{"compound": "FePt3", "space_group": "#139", "system": "+1.5% (001) biaxial strain", "method": "HSE12s", "calculated band gap E_g [eV]": 0.00}
{"compound": "scheelite-type YVO4", "space_group": "I41/a", "system": "-3% uniaxial strain along [001]", "method": "TM", "remark": "doubtful", "directionally averaged hole effective mass (harmonic mean) [mₑ]": 2.282}